DFT results

Crystal, Space group, Method, Electron effective mass [m₀]
Hg2IrBr8, C2/m, r2SCAN+rVV10, 8.30